compound & symmetry & functional & heat of formation [eV atom⁻¹] \\
\hline
Sc$_{2}$TiN$_{3}$ & Immm, orthorhombic & r2SCAN & -2.09 \\